DFT results

We ran r²SCAN on Pmc2₁ MgZnO2 with an Ga-for-Mg substitution level of 3.12% (6.6×10²⁰ cm⁻³) (ordered alloy, periodic array of neutral dopants, at the undoped r2SCAN lattice, site symmetry m) (remark: not checked against measurements) and found that its average distance from Ga to its nearest neighbors is 1.878 Å, its shortest bond length around Ga is 1.874 Å, its longest Ga nearest-neighbor bond length is 1.884 Å, its displacement of the Ga atom from its ideal lattice site is 0.01 Å and its average first-shell distance around the replaced atom in the undoped lattice is 1.964 Å.